Computed values

## in-plane P diffusion along the coincidence interface between Ir(111) and Si-terminated 3C-SiC(111), matched at 4:3 surface cells, rotated by 30°, SiC strained by 1.9% and 1.9%
r²SCAN results
remark: this method missed its lab check; an idealized interface
E$_{a}$ along [$\bar{1}$01], with any defect formation energy included: 2.93 eV
E$_{a}$ along [1$\bar{2}$1], with any defect formation energy included: 2.93 eV
change in diffusion activation energy from bulk to boundary (direction of lowest activation energy): 0.80 eV
minimum Q$_{gb}$ plus segregation energy, relative to lattice diffusion: -0.68 eV

## O interface diffusion at the Ir(111) ∥ β-Si$_{3}$N$_{4}$(0001) CSL interface, matched at 25:3 surface cells, rotated by 30°, Si3N4 strained by 3.2% and 3.2%
GGA-PBEsol results
remark: the same calculation in r2SCAN missed its lab check; an idealized interface; metastable, as the host can rebuild around the defect; some host atoms leave their sites in the lowest form
E$_{a}$ along [$\bar{1}$01], with any defect formation energy included: 2.31 eV
E$_{a}$ along [1$\bar{2}$1], with any defect formation energy included: 2.31 eV
change in diffusion activation energy from bulk to boundary (direction of lowest activation energy): -0.34 eV
minimum Q$_{gb}$ plus segregation energy, relative to lattice diffusion: -4.19 eV

## W diffusion along the coincidence interface of Ru(0001) with Ta-terminated WC-type TaN(0001), matched at 16:13 surface cells, rotated by 13.9°, TaN strained by 2.2% and 2.2%
r²SCAN results
remark: this method missed its lab check; an idealized interface; metastable, as the host can rebuild around the defect
E$_{a}$ along [2$\bar{1}$$\bar{1}$0], with any defect formation energy included: 4.20 eV
E$_{a}$ along [01$\bar{1}$0], with any defect formation energy included: 4.20 eV
change in diffusion activation energy from bulk to boundary (direction of lowest activation energy): -1.07 eV
minimum Q$_{gb}$ plus segregation energy, relative to lattice diffusion: -1.20 eV

## Al diffusion along the coincidence interface of Cu(111) with two sheets of graphene, matched at 12:13 surface cells, rotated by 16.1°, graphene strained by -1.5% and -1.5%
rev-vdW-DF2 results
remark: the same calculation in r2SCAN missed its lab check; an idealized interface
E$_{a}$ along [$\bar{1}$01], with any defect formation energy included: 1.44 eV
E$_{a}$ along [1$\bar{2}$1], with any defect formation energy included: 1.44 eV
change in diffusion activation energy from bulk to boundary (direction of lowest activation energy): -0.32 eV
minimum Q$_{gb}$ plus segregation energy, relative to lattice diffusion: -0.40 eV

## carbon diffusion along the (11$\bar{2}$1)[1$\bar{1}$00] symmetric tilt grain boundary in hexagonal close-packed ruthenium
RPBE results
remark: the same calculation in r2SCAN missed its lab check
E$_{a}$ along [1$\bar{1}$00], with any defect formation energy included: 1.04 eV
E$_{a}$ along [11$\bar{2}$$\bar{6}$], with any defect formation energy included: 1.04 eV
change in diffusion activation energy from bulk to boundary (direction of lowest activation energy): -0.35 eV
minimum Q$_{gb}$ plus segregation energy, relative to lattice diffusion: -0.65 eV

## Cl diffusion in the Σ9 symmetric tilt grain boundary of fcc Cu with (114) boundary plane and [1$\bar{1}$0] tilt axis
r²SCAN results
remark: this method missed its lab check
E$_{a}$ along [1$\bar{1}$0], with any defect formation energy included: 1.04 eV
E$_{a}$ along [22$\bar{1}$], with any defect formation energy included: 1.41 eV

## Cu diffusion along the coincidence interface of Ru(0001) with O-terminated α-quartz SiO2(0001), matched at 13:4 surface cells, rotated by 13.9°, SiO2 strained by -0.9% and -0.9%
r²SCAN results
remark: this method missed its lab check; an idealized interface
E$_{a}$ along [2$\bar{1}$$\bar{1}$0], with any defect formation energy included: 1.06 eV
E$_{a}$ along [01$\bar{1}$0], with any defect formation energy included: 1.06 eV
change in diffusion activation energy from bulk to boundary (direction of lowest activation energy): -3.69 eV
minimum Q$_{gb}$ plus segregation energy, relative to lattice diffusion: -4.63 eV

## Pt diffusion along the Rh(111)/Al-terminated α-Al$_{2}$O$_{3}$(0001) coincidence interface, matched at 3:1 surface cells, rotated by 30°, Al2O3 strained by -2.2% and -2.2%
RPBE results
remark: the same calculation in r2SCAN missed its lab check; an idealized interface; the cell's two interfaces act on each other across the thin layer
E$_{a}$ along [$\bar{1}$01], with any defect formation energy included: 2.33 eV
E$_{a}$ along [1$\bar{2}$1], with any defect formation energy included: 2.33 eV
change in diffusion activation energy from bulk to boundary (direction of lowest activation energy): -1.02 eV
minimum Q$_{gb}$ plus segregation energy, relative to lattice diffusion: -1.04 eV

## B lattice diffusion in face-centred cubic Ir
GGA-PBEsol results
remark: the same calculation in r2SCAN missed its lab check
Arrhenius activation energy for diffusion, including any point-defect formation term: 2.50 eV

## diffusion of Sn along the Rh(111)–α-quartz SiO$_{2}$(0001) coincidence boundary, SiO$_{2}$ being O-terminated, matched at 13:4 surface cells, rotated by 13.9°, SiO2 strained by -1.5% and -1.5%
RPBE results
remark: the same calculation in r2SCAN missed its lab check; an idealized interface
E$_{a}$ along [$\bar{1}$01], with any defect formation energy included: 2.35 eV
E$_{a}$ along [1$\bar{2}$1], with any defect formation energy included: 2.35 eV

## S diffusion along the Σ5 (310)[001] symmetric tilt grain boundary in fcc Rh
RPBE results
remark: the same calculation in r2SCAN missed its lab check
E$_{a}$ along [001], with any defect formation energy included: 1.14 eV
E$_{a}$ along [1$\bar{3}$0], with any defect formation energy included: 1.12 eV
change in diffusion activation energy from bulk to boundary (direction of lowest activation energy): -0.95 eV
minimum Q$_{gb}$ plus segregation energy, relative to lattice diffusion: -2.60 eV

## Ta diffusion along the Σ5 (310)[001] symmetric tilt grain boundary in bcc Mo
r²SCAN results
remark: this method missed its lab check; may depend on the cell's width
E$_{a}$ along [001], with any defect formation energy included: 3.27 eV
change in diffusion activation energy from bulk to boundary (direction of lowest activation energy): -1.22 eV
minimum Q$_{gb}$ plus segregation energy, relative to lattice diffusion: -1.20 eV

## H diffusion along the coincidence interface of Rh(111) with TiN(001), matched at 16:11 surface cells, rotated by 4.3°, TiN strained by 2.4% and -0.8%
r²SCAN results
remark: this method missed its lab check; an idealized interface
E$_{a}$ along [$\bar{1}$01], with any defect formation energy included: 0.26 eV
E$_{a}$ along [1$\bar{2}$1], with any defect formation energy included: 0.26 eV
change in diffusion activation energy from bulk to boundary (direction of lowest activation energy): -0.11 eV
minimum Q$_{gb}$ plus segregation energy, relative to lattice diffusion: -0.35 eV

## Ti interface diffusion at the Mo(110) ∥ β-Si$_{3}$N$_{4}$(0001) CSL interface, matched at 15:2 surface cells, rotated by 19.5°, Si3N4 strained by 3.6% and 1.5%
GGA-PBEsol results
remark: the same calculation in r2SCAN missed its lab check; an idealized interface
E$_{a}$ along [$\bar{1}$11], with any defect formation energy included: 3.97 eV
E$_{a}$ along [1$\bar{1}$2], with any defect formation energy included: 3.97 eV
change in diffusion activation energy from bulk to boundary (direction of lowest activation energy): -0.42 eV
minimum Q$_{gb}$ plus segregation energy, relative to lattice diffusion: -1.01 eV

## Ti diffusion along the coincidence interface of Mo(110) with Si-terminated 3C-SiC(111), matched at 6:5 surface cells, rotated by 19.5°, SiC strained by 2.3% and 0.2%
r²SCAN results
remark: this method missed its lab check; an idealized interface; may depend on the cell's width
E$_{a}$ along [$\bar{1}$11], with any defect formation energy included: 2.98 eV
E$_{a}$ along [1$\bar{1}$2], with any defect formation energy included: 2.98 eV
change in diffusion activation energy from bulk to boundary (direction of lowest activation energy): -1.58 eV
minimum Q$_{gb}$ plus segregation energy, relative to lattice diffusion: -1.77 eV